First-principles data

formula, symmetry, system, method, remark, result
gaseous Sn(OH)(Me-amd), -, "name: (N,N'-dimethylacetamidinato)(hydroxo)tin", ωB97M-V without VV10//ωB97X-D3(BJ), not checked against measurements, "α_iso (static, electronic) 16.8 Å3"
"polar orthorhombic (Pca21) HfO2 with La on 6.25% of the cation sites, Al on 6.25% of the cation sites and compensating vacancies on 3.12% of the O sites", -, "stress-free, one quasi-random Hf28La2Al2O62 cell", DFT (PBEsol), the polar phase is strongly distorted, "mean static k value at fixed strain 25.6; κ along the long axis a (static, fixed strain) 20.4; low-frequency dielectric constant along [010], clamped cell 25.9; static relative permittivity ε_r along the polar c-axis at constant strain 30.4"
"t-ZrO₂ (100) slab in vacuum (P42/nmc, 8 cation layers)", -, "Miller indices based on a 3.6 × 3.6 × 5.2 Å unit cell, replacement of 3 O with 2 N, 1 such per 37 Å² cell on each surface", one-shot HSE06 on r2SCAN+rVV10 orbitals and geometries, "not checked against measurements; it may have no barrier to the lower form; rough, as the bare film leaves this phase; only metastable", "substitution energy relative to the bare film per 3 O replaced with 2 N, with NH₃ as reactant and H₂O as product (negative if favourable) 4.564 eV"
SiO₂ on (001) germanium, -, model's 16 O atoms bonded to one Ge and one Si in the amorphous SiO2 in a stack, PBEsol on HSE06 geometries, atoms' shifts narrowly missed their lab check; one small model of the interface, "average initial-state O 1s core-level shift relative to the mean binding energy inside the amorphous SiO₂ 0.02 eV; minimum O 1s binding energy shift without final-state screening, measured from the average line inside the amorphous SiO₂ -0.17 eV; highest initial-state contribution to the oxygen 1s binding-energy shift relative to the mean line inside the a-SiO₂ 0.26 eV"
Σ83(735)[112̄] symmetric tilt grain boundary in fcc gold, -, -, r2SCAN meta-GGA, not checked against measurements, "reversible work of separation into plain, relaxed crystal faces 1.65 J/m^2; work of cohesion of the perfect crystal across the grain-boundary planes 2.02 J/m^2"
gas-phase reaction SeI2 → SeI + I, -, -, PBE0-D3(BJ), spin-orbit coupling is treated only roughly, "bond dissociation enthalpy at 298 K 150.4 kJ/mol; reaction entropy ΔS_r (298 K, 1 bar) 114 J/(mol K)"
"free-standing Hf₀.₅Zr₀.₅O₂ slab (parent phase: monoclinic P21/c, orientation: (111), cation layers: 5)", -, "cations ordered in alternating Hf and Zr planes, 1 HCl per surface, in-plane cell area 49 Å²", one-shot HSE06 on r2SCAN+rVV10 orbitals and geometries, this method missed its lab check; sensitive to the arrangement of H; the k-mesh can miss a band edge, bulk-based ionization potential (IP) of the surface with higher E_vac 8.84 eV; bulk-based ionization potential (IP) of the surface with lower E_vac 8.81 eV
the gas-phase dissociation Ga(EtCp)Me → GaMe + EtCp, -, -, PBE0-D3(BJ)//ωB97X-D3(BJ), not checked against measurements, bond dissociation energy at 0 K 1.24 eV
"SiOCH, modeled as methylated amorphous SiO₂ with 2.8 Si-CH₃ and 1.4 OH per nm²", -, "FC6H4NH2 adsorbed, slab cell with a surface area of 1.45 nm²", transition-state theory on rev-vdW-DF2//r2SCAN+rVV10, not checked against measurements; one patch of a glass that a learned potential made; the slab may have a lower form, Arrhenius activation energy of molecular desorption at 250 °C 0.80 eV; log10 k_des (k_des in s⁻¹) for desorption of the intact molecule at 150 °C 8.2; log10 k_des (k_des in s⁻¹) for desorption of the intact molecule at 250 °C 10.0; log10 k_des (k_des in s⁻¹) for desorption of the intact molecule at 350 °C 11.3; log10 k_des (k_des in s⁻¹) for desorption of the intact molecule at 450 °C 12.1
gaseous Si(NMe2)3(OH), -, -, PBE0-D3(BJ), -, Si-L bond length (L bound through N) 1.712 angstrom; Si-L bond length (L bound through O) 1.655 angstrom; IAO atomic charge at the Si center 1.57 e; QTAIM charge on the central Si 3.18 e
YCd₃, "Cmcm, no. 63", "structure optimized with r2SCAN, axes chosen so that b > a > c", r2SCAN meta-GGA, -, ballistic conductance per unit area across the (111) plane 0.521 ×10¹⁵ S/m²
amorphous phase of In-Ga-Zn-O with 5:1:6 cation stoichiometry, -, "O atom (neighbours Ga at 1.87 Å (which has 4 O), Zn at 2.01 Å (4 O), In at 2.09 Å (5 O); 2.37 Å from the defect) at an O vacancy (charge +2; the missing O was bonded to 2 In and 1 Zn; nearest metals Zn at 2.1 Å, In at 2.4 Å, In at 2.4 Å, Zn at 3.0 Å and In at 3.3 Å), smeared by 1 eV, energy axis anchored to the peak position measured for ZnO", LAK with a full core hole on r2SCAN geometries, such values missed their lab check; a learned potential made the glass; includes a lasting rearrangement of the glass, oxygen K-edge XAS onset (0.25 Mb cross-section threshold) 531.53 eV; O K-edge absorption centroid position in the 528–548 eV window 538.42 eV; energy of the 1st of 3 peaks in the oxygen K-edge X-ray absorption spectrum 532.6 eV; O K-edge XAS peak position (peak 2 of 3) 537.3 eV; O K-edge XANES peak position (peak 3 of 3) 544.4 eV
single silver solute atom on a substitutional site 2.5 Å below the (110) surface of copper, -, -, BEEF-vdW on rescaled rev-vdW-DF2 geometries, the same calculation in rev-vdW-DF2 missed its lab check on pure metals, "ΔE_sub (Ag from Ag(s), Cu to Cu(s)) 0.48 eV; impurity segregation energy, E(this site) − E(same site type 3.7 Å deep) 0.03 eV"
"Si(100)-(2×1) with every dimer capped by one OH and one H, the OH groups aligned on one side of the row", -, "C atom (in C6H16HfN2; bonded to 3 H and N; one of 2 alike) of the adsorbed product of the step O-H* + O-Hf(NEtMe)3* → (O)2Hf(NEtMe)2* + HNEtMe (earlier: Hf(NEtMe)4 binds at O-H and loses NEtMe as HNEtMe), surface concentration Γ = 0.85 nm⁻²", HSE06 ΔSCF on r2SCAN+rVV10 geometries, not checked against measurements; the product may have lower forms, binding-energy offset of the C 1s photoemission line from that of C bonded to one N and 3 H in Hf(NMeEt)4 gas -0.41 eV
surface-bound MoOBr₃ on silicon-terminated tetragonal MoSi₂(112), -, -, rev-vdW-DF2, "some starts fell apart, so it may be short-lived", change in zero-point energy upon adsorption 0.02 eV; Bader charge on the adsorbate (net) -2.47 e; ΔΦ (after minus before adsorption) at one adsorbate per 1.24 nm² 0.38 eV; largest harmonic frequency of the adsorbed species 554 cm⁻¹
Ti(CH3CH(CH3)O)(NH) adsorbed on N/Ti-terminated TiN(100), -, -, optB88-vdW//rev-vdW-DF2, the same calculation in rev-vdW-DF2 missed its lab check, "formation energy (reference states: Ti(s), CH₄(g), H₂O(g), NH₃(g), H₂(g)) -0.43 eV"